First-principles data

Compound, Case, Theory, Remark, Result
bond scission in SiHBr2* yielding SiBr2* + H* on Si-terminated TiSi(210) (axes chosen so that b < c < a), -, harmonic transition-state theory on RPBE//rev-vdW-DF2, -, "log10(k_f/s⁻¹) at 200 °C 8.9; log10(k_f/s⁻¹) at 300 °C 9.6; log10(k_f/s⁻¹) at 400 °C 10.2; common logarithm of the rate constant of the back reaction in s⁻¹ per site, at 300 °C and unit coverages 10.9"
step in which adsorbed H2O and adsorbed I react to give adsorbed HI and adsorbed OH on Mo(111), -, harmonic transition-state theory on rev-vdW-DF2, this method missed its lab check on barriers, "log10 of the forward rate constant in s⁻¹ at 200 °C, per site at unit coverages -2.8; log10 of the forward rate constant in s⁻¹ at 300 °C, per site at unit coverages -0.2; log10 of the forward rate constant in s⁻¹ at 400 °C, per site at unit coverages 1.6; common logarithm of the rate constant of the back reaction in s⁻¹ per site, at 300 °C and unit coverages 11.2"
dissociation of adsorbed SiCl into adsorbed Cl and Si on Si-terminated tetragonal MoSi2(112), -, harmonic transition-state theory on rev-vdW-DF2, this method missed its lab check on barriers; the surface itself rearranges; the saddle has no imaginary mode on a rigid slab; the saddle is mainly another motion than the bond's breaking, log10(k_f/s⁻¹) at 200 °C 9.5; log10(k_f/s⁻¹) at 300 °C 10.1; log10(k_f/s⁻¹) at 400 °C 10.4
splitting of chemisorbed AlHBr into adsorbed AlH and a bromine adatom on Al-terminated Al3Ti(110), -, harmonic transition-state theory on rev-vdW-DF2, this method missed its lab check on barriers, "log10(k_f/s⁻¹) at 200 °C 10.7; log10(k_f/s⁻¹) at 300 °C 11.1; log10(k_f/s⁻¹) at 400 °C 11.4; common logarithm of the rate constant of the back reaction in s⁻¹ per site, at 300 °C and unit coverages 12.4"
reaction Ru(cymene)(tmm)* + O* → Ru(cyclo[C(C(CH3)2)CHCHC(CH3)CHCH])(tmm)* + OH* on Ru(0001), "cymene: p-cymene, tmm: trimethylenemethane", harmonic transition-state theory on r2SCAN+rVV10//rev-vdW-DF2, "the same calculation in rev-vdW-DF2 missed its lab check on barriers; only an estimate, as no saddle converged", "log10 of the forward rate constant in s⁻¹ at 200 °C, per site at unit coverages -1.7; log10 of the forward rate constant in s⁻¹ at 300 °C, per site at unit coverages 0.8; log10 of the forward rate constant in s⁻¹ at 400 °C, per site at unit coverages 2.6; common logarithm of the rate constant of the back reaction in s⁻¹ per site, at 300 °C and unit coverages -22.2"
splitting of chemisorbed BBB into adsorbed B2 and a boron adatom on Si-terminated NiSi2(111), -, harmonic transition-state theory on RPBE//rev-vdW-DF2, the surface itself rearranges, log10(k_f/s⁻¹) at 200 °C 3.1; log10(k_f/s⁻¹) at 300 °C 4.9; log10(k_f/s⁻¹) at 400 °C 6.2
reaction IrO(chd)* → Ir(chd)* + O* on Ir(111), "chd: 1,3-cyclohexadiene", harmonic transition-state theory on optB88-vdW//rev-vdW-DF2, the same calculation in rev-vdW-DF2 missed its lab check on barriers, "log10(k_f/s⁻¹) at 200 °C 10.1; log10(k_f/s⁻¹) at 300 °C 10.7; log10(k_f/s⁻¹) at 400 °C 11.2; common logarithm of the rate constant of the back reaction in s⁻¹ per site, at 300 °C and unit coverages 7.9"
reaction Ni(acac)2* + H* → Ni(acac)* + Hacac* on Ni/Si-terminated NiSi(111) precovered with 2.6 H per nm², "1.54 nm² cell, Hacac: acetylacetone (enol), acac: acetylacetonate", harmonic transition-state theory on optB88-vdW//rev-vdW-DF2, "the same calculation in rev-vdW-DF2 missed its lab check on clean surfaces' barriers; the layer rearranges into a higher form than its reference, and a lower one may exist; only an estimate, as no saddle converged; may be too fast, as any rise to the separated fragments isn't counted", "log10 of the forward rate constant in s⁻¹ at 200 °C, per site at unit coverages -1.5; log10 of the forward rate constant in s⁻¹ at 300 °C, per site at unit coverages 0.8; log10 of the forward rate constant in s⁻¹ at 400 °C, per site at unit coverages 2.4"
the reaction Mo(NH3)F2* → MoF2* + NH3* on Mo/N-terminated β-Mo2N(001), -, harmonic transition-state theory on r2SCAN+rVV10//rev-vdW-DF2, the same calculation in rev-vdW-DF2 missed its lab check on barriers, log10(k_f/s⁻¹) at 200 °C 5.0; log10(k_f/s⁻¹) at 300 °C 6.3; log10(k_f/s⁻¹) at 400 °C 7.3
CH2CCH* → CHCCH* + H* step on the Si-terminated PtSi(011) slab (axes b < a < c), -, harmonic transition-state theory on rev-vdW-DF2, this method missed its lab check on barriers, "log10(k_f/s⁻¹) at 200 °C 3.6; log10(k_f/s⁻¹) at 300 °C 5.3; log10(k_f/s⁻¹) at 400 °C 6.5; common logarithm of the rate constant of the back reaction in s⁻¹ per site, at 300 °C and unit coverages 0.8"
the reaction (Cp)* → cyclo[CCHCHCHCH]* + H* on N/Ti-terminated TiN(100), -, harmonic transition-state theory on RPBE//rev-vdW-DF2, -, "log10(k_f/s⁻¹) at 200 °C -10.1; log10(k_f/s⁻¹) at 300 °C -6.3; log10(k_f/s⁻¹) at 400 °C -3.5; common logarithm of the rate constant of the back reaction in s⁻¹ per site, at 300 °C and unit coverages 7.6"
the reaction SiHCl* → SiH* + Cl* on Rh(211), -, harmonic transition-state theory on r2SCAN+rVV10//rev-vdW-DF2, "the same calculation in rev-vdW-DF2 missed its lab check on barriers; no saddle, as the path falls straight to the products; the slab's lower magnetic state isn't used", "log10(k_f/s⁻¹) at 200 °C 11.4; log10(k_f/s⁻¹) at 300 °C 11.6; log10(k_f/s⁻¹) at 400 °C 11.7; common logarithm of the rate constant of the back reaction in s⁻¹ per site, at 300 °C and unit coverages 0.3"
AlH(CH3)2Br* + TiBr3* -> Al(CH3)2Br* + TiHBr3* on γ-TiAl(110) with Al termination, -, harmonic transition-state theory on optB88-vdW//rev-vdW-DF2, "the same calculation in rev-vdW-DF2 missed its lab check on barriers; a bond is so stretched that an adsorbate may be little more than its pieces; close to its periodic image, so may depend on the cell's size; the barrier may be far too high, as the path may not begin at the reactant's lowest pose; only an estimate, as no saddle converged", "log10 of the forward rate constant in s⁻¹ at 200 °C, per site at unit coverages 7.8; log10 of the forward rate constant in s⁻¹ at 300 °C, per site at unit coverages 8.6; log10 of the forward rate constant in s⁻¹ at 400 °C, per site at unit coverages 9.2"
reaction Al(iPr-amd)(CH3)* → Al(CH3)* + iPr-amd* on Al-terminated θ-CuAl2(001), "iPr-amd: N,N'-diisopropylacetamidinate", harmonic transition-state theory on r2SCAN+rVV10//rev-vdW-DF2, the same calculation in rev-vdW-DF2 missed its lab check on barriers; the saddle has no imaginary mode on a rigid slab, "log10(k_f/s⁻¹) at 200 °C 0.1; log10(k_f/s⁻¹) at 300 °C 2.4; log10(k_f/s⁻¹) at 400 °C 3.9; common logarithm of the rate constant of the back reaction in s⁻¹ per site, at 300 °C and unit coverages 2.0"
the reaction Ta(NH3)I4* → Ta(NH2)(HI)I3* on N-terminated ε-TaN(10-11), -, harmonic transition-state theory on RPBE//rev-vdW-DF2, "only an estimate, as no saddle converged", log10(k_f/s⁻¹) at 200 °C -5.5; log10(k_f/s⁻¹) at 300 °C -2.2; log10(k_f/s⁻¹) at 400 °C 0.1; lg(k_rev/s⁻¹) at 300 °C 6.3
the reaction cyclo[CH2CH2CH2CH2CH2CH2]* → cyclo[CH2CH2CH2CH2CH2CH]* + H* on Si-terminated tetragonal WSi2(112), -, harmonic transition-state theory on rev-vdW-DF2, this method missed its lab check on barriers, "log10(k_f/s⁻¹) at 200 °C -0.2; log10(k_f/s⁻¹) at 300 °C 1.9; log10(k_f/s⁻¹) at 400 °C 3.5; common logarithm of the rate constant of the back reaction in s⁻¹ per site, at 300 °C and unit coverages -5.2; log10 γ at 300 °C, γ = reaction probability per gas-surface collision -9.6"